{"formula": "Hf₃Mn₂Pt", "sg": "P4/mmm", "xc": "r²SCAN", "unscreened plasma energy of free electrons [eV]": 3.54, "least unscreened plasma energy over polarisations [eV]": 3.35, "lowest plasmon [eV]": 15.82, "sunlight absorbed by an opaque piece [%]": 44, "daylight through a 10 nm film [%]": 20, "width of hyperbolic range [eV]": 0.00}